compound, symmetry, system, functional, remark, result, observed
In1 S1, "R-3m, no. 166", "atomically thin sheet, 2 ML", rVV10, -, ionization potential 6.20 eV, -
wurtz-stannite Cu₂FeSiS₄, -, "Ge-for-Si substitution, substitution level 1/4", r²SCAN+rVV10, -, substitution energy 0.91 eV, -
Sr2PtNiO6, R-3, "(11-20) surface, 5.6 Å film", HSE06, doubtful: it includes the strain energy of another functional's geometry, surface energy 0.88 J/m², -
Al1 N6 Sc4 Y1(100) surface, "C2/m, no. 12", 4.7 Å thin film, GGA-PBEsol, doubtful: the cell's symmetry or starting geometry may have kept it from a lower structure, surface energy 3.13 J/m², -
PdV2Te6, -, "Ir substituting for V in a sheet, 1 in 6", GGA-PBEsol, doubtful, substitution energy 0.38 eV, -
Al8 Co3 Cu2(110) surface, "Cmmm, no. 65", 13.1 Å thin film, r²SCAN, -, surface energy 1.55 J/m², -
monoclinic Y₂O₃, -, -, DD-r²SCANH, -, calculated widest gap near the Fermi level 6.708 eV; calculated gap between filled and empty levels 6.708 eV, "Y2O3 (cubic, Ia-3): band gap 5.6 eV"
Pt2 Te3, "C2/m, no. 12", "Mg-for-Pt substitution (next to 3 Pt and 3 Te), substitution level 1/12", rVV10, -, density of states within about 0.4 eV of the Fermi level 0.411 states/eV per atom, -
Ag3Cu7, P4mm, -, HSE06, -, calculated band gap 0.00 eV, -
Ni5 Sc4 Zn1, "P4/mmm, no. 123", -, GGA-PBEsol, -, formation energy -0.45 eV per atom, -
C4 Nb1 Ta2 Ti1(100) surface, "I-4m2, no. 119", 8.8 Å thin film, r²SCAN, -, work function 3.51 eV, -
Au3 Hf2(001) surface, "P4/nmm, no. 129", 14.9 Å thin film, LDA, -, density of states within about 0.2 eV of the Fermi level 1.118 states/eV per atom, -